Computed values

compound; symmetry; system; functional; remark; result
As₄Se₃; R3̄m, no. 166; uniaxial strain ∥ [11̄00]: +1.5%; r²SCAN+D3(BJ); -; lowest zone-center optical phonon frequency (negative if imaginary) 21.13 cm-1
Ba₃Mg₃Sb₂AsH₃; R3, no. 146; -; vdW-DF-C09; doubtful; electron band mass 0.29 mₑ
InZnGa₆; P4/mmm, no. 123; -; PET-OMat-S (machine-learned potential); -; cell volume per atom 19.7 Å^3/atom
Mn₂C; I4/mcm, no. 140; -; mBEEF; -; cell volume per atom 8.9 Å^3/atom
MnBeGeSiAs₄; I4̄, no. 82; -; LDA; -; "mean density of states in a window of roughly ±0.2 eV centred on EF 0.139 states/eV per atom; DOS spin polarization near EF -1.53 %; maximum site-projected spin moment 3.887 Bohr magnetons"
GaP3; R-3m; -; PBEsol; -; formation enthalpy -0.13 eV atom⁻¹
Y2PtCu; P4/mmm; -; PET-MAD-S 1.6 (machine-learned potential); -; formation enthalpy -0.80 eV atom⁻¹
Ga3AlN3As; P3m1; -; AM05; -; mean density of states in a window of roughly ±0.2 eV centred on EF 0.132 states/eV per atom
ordered Sc₀.₅Ga₀.₅N; Cm, no. 8; uniaxial strain ∥ [010]: -1%; DD-r²SCANH; -; calculated electronic band gap 3.47 eV
Sc₃AgAl₂; P4/mmm, no. 123; -; PBEsol; -; K0 84 GPa
AlNO4; P21; -; MGGAC; -; hole conductivity effective mass (directional harmonic mean) 3.696 mₑ
Hg₂Ge₂P₃Sb; C2, no. 5; -; PET-MAD-S 1.6 (machine-learned potential); -; formation enthalpy 0.05 eV atom⁻¹